Calculated properties

Crystal; Symmetry; Case; Method; Result; observed
ordered chalcopyrite zinc tin phosphide; -; -; r²SCANh; computed band gap 1.80 eV; band gap = 1.45 eV (chalcopyrite, 300 K, direct, undoped)
Li₂MgCoN₂; No. 122; -; r²SCAN; "density 3.59 g/cm³; energy above competing phases 97 meV/atom; cohesive energy 3.62 eV/atom"; -
Mn₂GeO₆; No. 65; -; r²SCAN+U; formation energy -1.86 eV per atom; -
CsAlF4; P4/mmm; -; HSE; computed band gap 9.49 eV; -
LiAl(CN₂)₂; No. 15; -; r²SCAN; magnetic moment 0.00 μB per atom; -
NaFeAs₂O₇; No. 5; -; r²SCAN+U; formation energy -1.65 eV per atom; -
LiAuSe; No. 67; NM calculation; r²SCAN+rVV10; formation energy -0.68 eV per atom; -
B₂H₅Cl; No. 4; -; r²SCAN+D4; "density 1.01 g/cm³; energy above competing phases 4 meV/atom"; -
BaMo₃Se₃; No. 176; -; HSE; computed band gap 0.00 eV; -
KVBr₃; No. 167; -; r²SCAN+U+rVV10; magnetic moment 0.00 μB per atom; -
Sm5NiBi3; P63/mcm; -; GGA-PBEsol; volume 26.9 Å³ per atom; -
Tl₂HgS₂; No. 72; NM calculation; r²SCAN+rVV10; "density 7.94 g/cm³; cohesive energy 2.57 eV/atom"; -